ωB97X-D3(BJ) gives the gas-phase ligand exchange TiHBr3 + AlH3 → TiH2Br2 + AlH2Br a Ti-H distance (new bond, first product) of 1.67 Å, a Mayer bond order between the newly bonded Ti and H atoms in the first product of 0.97, a q_Hirshfeld(Ti) in product 1 of 0.41 e, a length of the new aluminum–bromine bond in the second reaction product of 2.25 Å, a Mayer bond order of the second product's new aluminum–bromine bond of 1.18 and a Hirshfeld partial charge q(Al) in the second product of 0.49 e.